{"formula": "c-Si", "case": "(S_Si + N_i) complex, charge 0, spin 1/2, about Cs symmetry, nucleus: Si with 4 Si at 2.36 to 2.37 Å, 5.91 Å from the atom with the most spin, mean of 2 alike", "xc": "HSE06 hybrid DFT", "remark": "the cell is far too small for this state; the isotropic part lacks core polarization", "principal ²⁹Si hyperfine value (smallest in size) [MHz]": -19.8, "principal ²⁹Si hyperfine value (middle in size) [MHz]": -20.3, "principal ²⁹Si hyperfine value (largest in size) [MHz]": -21.8}